First-principles data

1. non-crystalline In–Ga–Zn oxide with [In]:[Ga]:[Zn] = 2:1:3, 12 O atoms (those within 4 Å of the defect) at an O vacancy holding one H (charge +1; as H on metal; the missing O was bonded to 2 In and 1 Zn; nearest metals Zn at 1.8 Å, In at 2.0 Å, In at 2.3 Å, In at 3.3 Å and Zn at 3.5 Å): r2SCAN (remark: not checked against measurements; a learned potential made the glass; without the cell's charged background, about 0.2 eV higher per unit of positive charge) average initial-state O 1s BE shift vs. the same atoms in the defect-free cell 0.11 eV
2. a-InGaZnO4 (low density, 5.24 g/cc), 9 non-hydroxyl O atoms (those within 4 Å of the defect) at interstitial H (charge -1; as a hydroxyl; nearest metals Ga at 2.5 Å, Ga at 2.7 Å, In at 2.7 Å, Ga at 3.3 Å and Zn at 3.3 Å): r2SCAN (remark: not checked against measurements; a learned potential made the glass; metals trap two of the electrons, and in HSE06 such forms are almost never as stable as charge +1; includes a lasting rearrangement of the glass; without the cell's charged background, about 0.2 eV higher per unit of positive charge) average initial-state O 1s BE shift vs. the same atoms in the defect-free cell -0.23 eV
3. non-crystalline In–Ga–Zn oxide with [In]:[Ga]:[Zn] = 1:3:2, 13 non-hydroxyl O atoms (those within 4 Å of the defect) at interstitial H (charge -1; as a hydroxyl; nearest metals Ga at 2.4 Å, Zn at 2.6 Å, In at 3.0 Å, Ga at 3.1 Å and Zn at 3.3 Å): r2SCAN (remark: not checked against measurements; a learned potential made the glass; metals trap two of the electrons, and in HSE06 such forms are almost never as stable as charge +1; includes a lasting rearrangement of the glass; without the cell's charged background, about 0.2 eV higher per unit of positive charge) average initial-state O 1s BE shift vs. the same atoms in the defect-free cell 0.05 eV
4. Al2O3 on In-terminated InP(001), model's 8 O atoms bonded to two In and one Al in the amorphous Al2O3 in a stack: PBEsol on HSE06 geometries (remark: atoms' shifts narrowly missed their lab check; one small model of the interface) site-averaged O 1s XPS binding energy shift from the mean peak position inside the amorphous Al2O3 (initial-state approximation) 0.30 eV, minimum initial-state O 1s core-level shift relative to the mean line inside the amorphous Al2O3 -0.30 eV, maximum initial-state O 1s binding energy minus the corresponding average inside the amorphous Al2O3 0.84 eV